Ca3CTe (Pm-3m), -2.25% uniaxial strain along [001], other dimensions held | PBEsol | ΔE vs. the undeformed cell: 4.266 meV atom⁻¹ | uniaxial stress (tension positive): -2.624 GPa
Ba2 Hf1 O6 Zr1 (P4/mmm, No. 123), (110) in-plane biaxial strain of -2.4% | PET-MAD-S 1.6 (machine-learned potential) | ΔE vs. the undeformed cell: 18.15 meV atom⁻¹ | direction-averaged in-plane stress σip (positive for tension): -8.623 GPa
KLaTi2O6 (P4/mmm), +1.2% shear strain between [100] and [001] | PBEsol | ΔE vs. the undeformed cell: 0.523 meV atom⁻¹ | shear stress τ: 1.187 GPa
Mn1 S5 Zn4 (P3m1, No. 156), sheared by +3% between the [0001] and [1-100] axes | MACE-MPA-0 (machine-learned potential) | ΔE vs. the undeformed cell: 1.151 meV atom⁻¹ | shear stress τ: 0.605 GPa